First-principles data

Task: estimate the transition-state theory on r2SCAN+rVV10 result for the reaction Ru(PhEt)(Et-chd) → Ru(PhEt)* + Et-chd* (Ru(PhEt)(Et-chd) = (1-ethyl-1,4-cyclohexadiene)(ethylbenzene)ruthenium) at a full inhibitor layer of (dimethylamino)trimethylsilane (bound by SiMe3(NMe2) → SiC5H14N* + ½ H2; 1.9 per nm²), less one molecule per cell, on clean Ru(0001) surface (1.57 nm² cell, gas at 10 Pa) (remark: not checked against measurements; from a constrained structure, not a true saddle; the inhibitors move aside, over an unknown barrier; with estimated vibrations).
Answer: Arrhenius activation energy of the reaction from the adsorbed state at 250 °C 0.70 eV, log10(A / s⁻¹) for the reaction from the adsorbed state at 250 °C 13.1, log10 of the rate constant from the adsorbed state in s⁻¹ at 250 °C 6.3, log10(k_−1/s⁻¹) for the reverse step at 250 °C 7.9 and log10 of forward reaction events per site per second at 250 °C, disregarding the reverse reaction 4.1

Q: What does LAK on r2SCAN geometries give for an O atom (bonded to 1 Ga and 3 Zn; 3.10 Å from the defect) at an O vacancy (charge +2; the missing O was bonded to 1 In, 1 Ga and 1 Zn; nearest metals Zn at 2.4 Å, In at 2.5 Å, Ga at 2.7 Å, Zn at 3.0 Å and In at 3.2 Å) in InGaZnO$_4$ in a low-density amorphous state at 5.53 g/cm³ (remark: such values missed their lab check; a learned potential made the glass)?
A: The ¹⁷O quadrupolar coupling constant C_Q is -2.26 MHz.

Task: estimate the ωB97X-D3(BJ) result for the TiF$_4$ + Al(C$_2$H$_5$)$_3$ → Ti(C$_2$H$_5$)F$_3$ + Al(C$_2$H$_5$)$_2$F ligand-exchange transition state in the gas phase (singlet path, step 2 of 2).
Answer: imaginary frequency ν‡ (absolute value) 53 cm⁻¹ and Hirshfeld group charge Q of the atoms originating from the first reactant -0.29 e

Task: estimate the rev-vdW-DF2//r2SCAN+rVV10 result for the etch step I2(g) → I (on its neighbour I) + I (on the site's own Ge), with the surface's Ge-I parted, which frees I2 (the first reaction of I2 near the Ge-Si back bond of (*Si)GeI3) on (111) surface of silicon with one H atop every top-layer Si atom (1.15 nm² cell) (remark: not checked against measurements).
Answer: pre-reaction adsorption energy, negative for a bound state -0.58 eV and reaction energy relative to the separated reactants -0.57 eV